{"formula": "Sr4CdS5", "sg": "I4/mmm", "xc": "GGA-PBEsol", "formation energy [eV/atom]": -1.82}
{"formula": "TiW5", "sg": "C2/m", "xc": "GGA-PBEsol", "bulk modulus [GPa]": 282}
{"formula": "C7H4BrNO", "sg": "P2_1, No. 4", "case": "at 4 GPa", "xc": "GW (G0W0@PBEsol)", "computed band gap [eV]": 4.39}
{"formula": "B6P5Sb", "sg": "Cm, No. 8", "xc": "HSE", "computed smallest direct gap [eV]": 1.370}
{"formula": "W", "case": "uniaxial [111] strain of -2.25%", "xc": "LDA", "remark": "doubtful: the pseudopotential, basis or grid may have caused an error", "density of states within about 0.2 eV of the Fermi level [states/eV per atom]": 0.586}
{"formula": "Ga5AlN3As3", "sg": "P3m1", "case": "+1.2% biaxial strain in the (0001) plane", "xc": "GGA-PBEsol", "volume [Å³/atom]": 16.7}
{"formula": "Ti2CoSi2", "sg": "P4/mbm", "xc": "HSE", "density of states within about 0.2 eV of the Fermi level [states/eV per atom]": 0.289, "shear modulus (Hill average) [GPa]": 132.7, "Young's modulus (Hill average) [GPa]": 322.3, "elastic constant C11 [GPa]": 343.1, "elastic constant C12 [GPa]": 132.0, "elastic constant C13 [GPa]": 107.0}
{"formula": "SrSbS4", "sg": "P-1, No. 2", "case": "biaxial ε∥ = -1.5%, (001) plane", "xc": "AK13", "computed smallest direct gap [eV]": 1.517}
{"formula": "Hg4Zn4SeSTe6", "sg": "P1, No. 1", "case": "biaxial ε∥ = +2.4%, (001) plane", "xc": "HSE", "computed band gap [eV]": 0.51}
{"formula": "CIN", "sg": "R3m", "xc": "rVV10", "electron effective mass [m_e]": 0.92}
{"formula": "MgCoPt2B", "sg": "P4/mmm, No. 123", "case": "same cell size and shape as MgCoNi2B", "xc": "GGA-PBEsol", "remark": "doubtful: the average over energy may be far from the value at the Fermi level itself, and can even change the other way", "density of states within about 0.2 eV of the Fermi level [states/eV per atom]": 0.209}
{"formula": "Ba2CoOsO6", "sg": "Fm-3m", "xc": "r²SCAN", "remark": "not the ground state", "lowest optical phonon at the zone centre (negative if imaginary) [cm⁻¹]": 66.26}